Simulation summary

At the r2SCAN meta-GGA level, a neutral Al-on-Cu antisite in AgCuAl (Imm2) (27-atom supercell) shows a mean outward relaxation of the nearest neighbours around the defect of 0.023 Å and a maximum displacement of a host atom from its unrelaxed position of 0.241 Å. At the DFT (PBEsol) level, a neutral Ga vacancy (site 1 of 2) in In2GaN3 (P3m1) (36-atom supercell) shows a mean outward relaxation of the nearest neighbours around the defect of 0.562 Å and a maximum displacement of a host atom from its unrelaxed position of 0.650 Å. At the r2SCAN meta-GGA level, a neutral C vacancy in gamma-MoC (P-6m2) (36-atom cell) shows a mean outward relaxation of the nearest neighbours around the defect of 0.020 Å and a maximum displacement of a host atom from its unrelaxed position of 0.032 Å. At the DFT (PBEsol) level, a neutral N vacancy (site 1 of 2) in Ba3Si6N4O9 (P3) (44-atom supercell) shows a mean outward relaxation of the nearest neighbours around the defect of -0.094 Å and a maximum displacement of a host atom from its unrelaxed position of 0.098 Å. According to r2SCAN meta-GGA, a neutral C-on-N antisite in Nb2CN (R-3m) (28-atom supercell) has a mean outward relaxation of the nearest neighbours around the defect of -0.045 Å and a maximum displacement of a host atom from its unrelaxed position of 0.047 Å. According to DFT (PBEsol), a neutral P vacancy in SrMn2P2 (P-3m1) (30-atom supercell) has a mean outward relaxation of the nearest neighbours around the defect of -0.045 Å and a maximum displacement of a host atom from its unrelaxed position of 0.051 Å. At the DFT (PBE) level, a neutral Mn vacancy in ilmenite-type MnTiO3 (40-atom supercell) shows a mean outward relaxation of the nearest neighbours around the defect of 0.163 Å and a maximum displacement of a host atom from its unrelaxed position of 0.194 Å. At the DFT (PBEsol) level, a neutral Se-on-Cu antisite in marcasite-type CuSe2 (24-atom supercell) shows a mean outward relaxation of the nearest neighbours around the defect of 0.161 Å and a maximum displacement of a host atom from its unrelaxed position of 0.186 Å. According to DFT (PBEsol), a neutral Fe vacancy in filled skutterudite LaFe4P12 (34-atom supercell) has a mean outward relaxation of the nearest neighbours around the defect of 0.014 Å and a maximum displacement of a host atom from its unrelaxed position of 0.027 Å. According to DFT (PBEsol), a neutral O vacancy in Mn2OS (R-3m) (28-atom supercell) (remark: not the ground state) has a mean outward relaxation of the nearest neighbours around the defect of -0.097 Å and a maximum displacement of a host atom from its unrelaxed position of 0.098 Å. According to DFT (PBEsol), a neutral S-on-Te antisite in ReSTe (I-4m2) (24-atom supercell) has a mean outward relaxation of the nearest neighbours around the defect of -0.068 Å and a maximum displacement of a host atom from its unrelaxed position of 0.091 Å. According to PBE+D3(BJ), a neutral Hf vacancy in HfSnS4 (P-3m1) (24-atom supercell) has a mean outward relaxation of the nearest neighbours around the defect of -0.019 Å and a maximum displacement of a host atom from its unrelaxed position of 0.065 Å.